DFT results

zinc-blende GaAs (F-43m), interstitial Ir, charge +2, spin 1/2, about Cs symmetry, nucleus: Ir with 4 As at 2.42 to 2.46 Å and 1 Ga at 2.43 Å, part of the defect and with the most spin; DD-PBE0 on HSE06 geometries (remark: transition-metal guests' couplings missed their lab check; much of the isotropic part may be the PAW potential's error; the PAW potential made test molecules' isotropic parts too large; the orbital term is left out, and may be large; the isotropic part lacks core polarization); isotropic ¹⁹³Ir hyperfine coupling a -23.3 MHz